Calculated properties

formula, system, theory, intrinsic atomic orbital partial charge on zinc [e], intrinsic atomic orbital charge on the oxalate ligand [e], mean IAO charge of the aqua ligands [e], net atomic charge of the most positive H from IAO population analysis [e]
[Zn(C2O4)(H2O)4] in water, "octahedral, singlet, ligand bound by 2 carboxyl O; ligand, in any protonation state: oxalate", ωB97M-V/SMD//B3LYP-D4 with no outer waters, 1.57, -1.82, 0.06, 0.434